formula & space group & case & method & remark & total magnetic moment per atom [μ_B/atom] \\
\hline
NpRu$_{2}$Si$_{2}$ (neptunium ruthenium silicide) & I4/mmm & - & DFT-LDA & - & 0.7 \\
CsRbNiI5 & Imm2 & - & WC & - & 0.1 \\
RhCo7 & P-6m2 & +1.2% biaxial strain in the (11-20) plane & GGA-PBEsol & - & 1.5 \\
Sr$_{3}$NbFe$_{2}$O$_{9}$ (strontium niobium iron oxide) & P-3m1 & - & HSE & - & 0.6 \\
CrRhPd6 & P4/mmm & - & GGA-PBEsol & doubtful & 0.0 \\
TiReFe$_{4}$ intermetallic & F-43m & in the TiMnFe$_{4}$ lattice & vdW-DF2 & - & 0.9 \\
Sc$_{3}$CoZn$_{2}$ intermetallic & P4/mmm & - & r²SCAN & - & 0.1 \\
Y$_{3}$Ni$_{2}$MnAl$_{3}$ intermetallic & P-62m & two-up, one-down spin sequence & r²SCAN & - & 0.1 \\
MnFe$_{2}$Ni intermetallic & P4/mmm & +1.6% (001) biaxial strain & AM05 & doubtful & 0.8 \\
Co$_{4}$AuSn$_{5}$ intermetallic & P4/mmm & in the Co$_{4}$AuGa$_{5}$ lattice & r²SCAN & - & 0.1 \\
TiMnTe$_{4}$ (titanium manganese telluride) & P-3m1 & -1.5% (0001) biaxial strain & rev-vdW-DF2 & - & 0.4 \\
TiTaFeRh intermetallic & F-43m & - & GGA-PBEsol & - & 0.3 \\
TiRhCoGe & R3m & +1.6% biaxial strain in the (0001) plane & GGA-PBEsol & - & 0.0 \\
cesium vanadium trichloride & P6$_{3}$/mmc & +1% (0001) biaxial strain & M06-SX & doubtful: the run may have ended in a false, metastable or unconverged electronic or spin state & 0.5 \\
Hf$_{2}$VS$_{5}$Te & P3m1 & in the Hf$_{2}$TaS$_{5}$Te lattice & r²SCAN+rVV10 & - & 0.1 \\
Mn$_{2}$Al$_{5}$Ga intermetallic & Pbam & - & r²SCAN & not the ground state & 0.0 \\